Calculated properties

## CsLiCdS2 (I-4m2)
PBEsol results
long-wavelength refractive index (mean over directions): 2.179
birefringence (extraordinary less ordinary index): -0.141

## OSrTeZn (No. 186)
PBEsol results
long-wavelength refractive index (mean over directions): 2.507